Calculated properties

DFT-LDA predicts that a free-standing 2D crystal of orthorhombic BP (Fmm2) (2 layers) has a conduction band minimum below the vacuum level of 4.64 eV.

r²SCAN predicts that monoclinic ZrTi2SnTe8 (P2/m) has a DOS within ~0.4 eV of E_F of 0.434 states/eV per atom.

GGA-PBE gives a (100) slab of tetragonal LiCu3 (I4/mmm) (9.1 Å film) (remark: doubtful) a DOS within ~0.2 eV of E_F of 0.274 states/eV per atom.

GGA-PBE gives a neutral interstitial H atom (H_i) in cubic Mo6InAs (Pm-3) (32-atom cell) a DOS within ~0.4 eV of E_F of 0.545 states/eV per atom.

GGA-PBEsol gives a (100) slab of orthorhombic Rb2S3 (Cmc21) (14.7 Å film) an average nearest-neighbor distance of 2.548 Å, a geometric slab thickness excluding atomic radii of 14.19 Å and a separation of the closest pair of atoms of 2.064 Å.

HSE predicts that N substituting for O in AgAlO2 (P63/mmc) (1 in 16) has a theoretical largest energy gap near the Fermi level of 1.691 eV, a theoretical highest occupied to lowest unoccupied eigenvalue gap of 0.578 eV, a total spin moment m_s of the cell of 0.999 μB and a highest spin magnetic moment among all atomic sites of 0.236 μB. When undoped AgAlO2 (orthorhombic β, Pna21) is measured, the band gap is 2.95 eV.

GGA-PBEsol predicts that PtPdSi2 (P21/m) (under -3% of biaxial strain in the (010) plane (on the ordered crystal's own axes)) has a unit cell dimension a of 5.376 Å, a b of 3.683 Å and a cell length c of 5.799 Å.

GGA-PBEsol predicts that Mg3La (Fm-3m) has a DOS within ~0.2 eV of E_F of 0.485 states/eV per atom and a mean magnitude of the group velocity on the Fermi surface of 5.829 10⁵ m/s.

GGA-PBEsol predicts that an Al substitutional on Pb (Al_Pb) in cubic Sn3PbSe4 (Pm-3m) (1 in 4) (remark: doubtful: the moment doesn't fit the electron count, so bands are partly filled on this k-mesh) has a theoretical highest occupied to lowest unoccupied eigenvalue gap of 0.000 eV.

MACE-MPA-0 (machine-learned potential) gives a (100) slab of tetragonal BaSrZrTiO6 (I-4) (8.6 Å film) a surface energy γ of 0.95 J m⁻².

GGA-PBE gives trigonal TiCrSe2 (P-3m1) a theoretical energy band gap of 0.00 eV.

revTPSS predicts that the (10-10) surface of wurtzite AlN (P63mc) (8.1 Å film) (remark: doubtful: it includes the strain energy of another functional's geometry) has a surface energy γ of 2.31 J m⁻².